Calculated properties

TiSiC₂ in P3m1, at a pressure of 9 GPa by HSE06 -> calculated band gap 1.7 eV
ScZrRuCo in F4̄3m, in the ScZrRuIr lattice by HSE06 -> calculated band gap 0.0 eV